{"formula": "tin zinc cadmium telluride Sn2ZnCdTe4", "sg": "P3m1, No. 156", "case": "ε_biax = +2% in the (0001) plane, all other strains zero", "xc": "mBEEF", "calculated smallest direct gap [eV]": 0.561}
{"formula": "thortveitite-type In2Si2O7", "case": "-1.5% biaxial strain parallel to (010)", "xc": "DD-RSH-CAM", "calculated smallest direct gap [eV]": 6.681}